Computed values

At the rVV10 level, a neutral Sn-on-Se antisite (site 3 of 5) in trigonal HfS₃Se₅Sn₃ in P3m1, #156 (36-atom cell) shows a mean outward displacement of first-shell atoms from the defect site of 0.264 Å and a displacement d_max of the most displaced host atom of 1.256 Å.
According to r2SCAN, a neutral Th monovacancy in monoclinic BaO₈P₂Th in C2/c, #15 (48-atom cell) has a mean outward displacement of first-shell atoms from the defect site of 0.142 Å and a displacement d_max of the most displaced host atom of 0.480 Å.
At the PBEsol level, a neutral Co-on-Mn antisite in hexagonal Co₃Mn in P6̄m2, #187 (36-atom cell) (remark: doubtful) shows a mean outward displacement of first-shell atoms from the defect site of 0.003 Å and a displacement d_max of the most displaced host atom of 0.010 Å.
At the r²SCAN+D3(BJ) level, a neutral Sn vacancy in SnZnSe2 in P63mc (32-atom cell) shows a mean outward displacement of first-shell atoms from the defect site of -0.103 Å and a displacement d_max of the most displaced host atom of 0.217 Å.
At the r2SCAN level, a neutral Pt monovacancy in rhombohedral AlMo₃Nb₃Pt in R3, #146 (32-atom cell) shows a mean outward displacement of first-shell atoms from the defect site of -0.032 Å and a displacement d_max of the most displaced host atom of 0.211 Å.
At the r2SCAN level, a neutral Ag monovacancy (next to 9 Ag and 3 In) in rhombohedral Ag₂Au₂In in R3m, #160 (35-atom cell) shows a mean outward displacement of first-shell atoms from the defect site of -0.036 Å and a displacement d_max of the most displaced host atom of 0.116 Å.
At the r2SCAN level, a neutral Al vacancy (next to 2 Ag, 8 Al and 2 Cu) in TiAgCuAl9 in P4mm (24-atom cell) shows a mean outward displacement of first-shell atoms from the defect site of -0.072 Å and a displacement d_max of the most displaced host atom of 0.558 Å.
At the r2SCAN level, a neutral Ti-on-Co antisite (4-fold site) in orthorhombic cobalt orthotitanate (Co₂TiO₄) in Imma, #74 (28-atom cell) (remark: not the ground state) shows a mean outward displacement of first-shell atoms from the defect site of -0.114 Å and a displacement d_max of the most displaced host atom of 0.127 Å.
At the r2SCAN level, a neutral Al monovacancy in tetragonal AlCaPt₂Sc in I4̄m2, #119 (45-atom cell) shows a mean outward displacement of first-shell atoms from the defect site of 0.031 Å and a displacement d_max of the most displaced host atom of 0.248 Å.
At the r2SCAN level, a neutral W vacancy (site 3 of 4) in TaW in P-1 (32-atom cell) shows a mean outward displacement of first-shell atoms from the defect site of -0.071 Å and a displacement d_max of the most displaced host atom of 0.124 Å.
According to r2SCAN, a neutral Al monovacancy (site 3 of 3) in tetragonal Al₅IrRh₄ in P4/mmm, #123 (40-atom cell) has a mean outward displacement of first-shell atoms from the defect site of -0.016 Å and a displacement d_max of the most displaced host atom of 0.093 Å.
According to HSE06, a neutral Se-on-Sn antisite in triclinic K₂Se₃Sn in P1̄, #2 (36-atom cell) has a mean outward displacement of first-shell atoms from the defect site of -0.010 Å and a displacement d_max of the most displaced host atom of 0.600 Å.
According to r2SCAN, a neutral Al monovacancy in monoclinic Al₂Ca₆O in C2/m, #12 (36-atom cell) has a mean outward displacement of first-shell atoms from the defect site of 0.105 Å and a displacement d_max of the most displaced host atom of 0.198 Å.
At the PBEsol level, a neutral Ga monovacancy in rhombohedral FeGaMnRu in R3m, #160 (32-atom cell) shows a mean outward displacement of first-shell atoms from the defect site of -0.099 Å and a displacement d_max of the most displaced host atom of 0.140 Å.
At the r2SCAN level, a neutral N vacancy (site 4 of 4) in Sc6AlN7 in C2/m (42-atom cell) shows a mean outward displacement of first-shell atoms from the defect site of 0.088 Å and a displacement d_max of the most displaced host atom of 0.150 Å.
According to r2SCAN, a neutral Si monovacancy (next to 2 Hf, 2 Si and 4 Ti) in triclinic HfSi₈Ti₂V in P1, #1 (36-atom cell) has a mean outward displacement of first-shell atoms from the defect site of -0.060 Å and a displacement d_max of the most displaced host atom of 0.479 Å.
According to r²SCAN+rVV10, a neutral Te monovacancy (next to 3 Ge) in rhombohedral Bi₂Ge₂STe₄ in R3m, #160 (36-atom cell) has a mean outward displacement of first-shell atoms from the defect site of 0.078 Å and a displacement d_max of the most displaced host atom of 0.407 Å.
According to r2SCAN, a neutral Ge monovacancy (site 9 of 11) in orthorhombic Ge₁₅Sn in Amm2, #38 (32-atom cell) has a mean outward displacement of first-shell atoms from the defect site of -0.183 Å and a displacement d_max of the most displaced host atom of 0.217 Å.
At the r2SCAN level, a neutral Zr monovacancy (4-fold site) in triclinic GeZr₃ in P1, #1 (32-atom cell) shows a mean outward displacement of first-shell atoms from the defect site of -0.031 Å and a displacement d_max of the most displaced host atom of 0.140 Å.
At the r2SCAN level, a neutral Rh-on-Zr antisite in cubic MnRh₂Zr in Fm3̄m, #225 (32-atom cell) shows a mean outward displacement of first-shell atoms from the defect site of -0.010 Å and a displacement d_max of the most displaced host atom of 0.074 Å.
According to r2SCAN, a neutral Sc monovacancy (site 2 of 4) in orthorhombic AlN₈Sc₇ in Pmmm, #47 (32-atom cell) has a mean outward displacement of first-shell atoms from the defect site of 0.148 Å and a displacement d_max of the most displaced host atom of 0.168 Å.
At the r2SCAN level, a neutral Ir-on-Al antisite in tetragonal Al₂Fe₂IrRhTi₂ in P4̄m2, #115 (32-atom cell) (remark: doubtful) shows a mean outward displacement of first-shell atoms from the defect site of 0.040 Å and a displacement d_max of the most displaced host atom of 0.090 Å.
At the r2SCAN level, a neutral Ba monovacancy in hexagonal As₂Ba₃Ca₃P₄ in P6̄2m, #189 (36-atom cell) shows a mean outward displacement of first-shell atoms from the defect site of 0.083 Å and a displacement d_max of the most displaced host atom of 0.160 Å.
At the r2SCAN level, a neutral Ni monovacancy in orthorhombic AlIrNiY₂ in Imm2, #44 (30-atom cell) shows a mean outward displacement of first-shell atoms from the defect site of 0.031 Å and a displacement d_max of the most displaced host atom of 0.111 Å.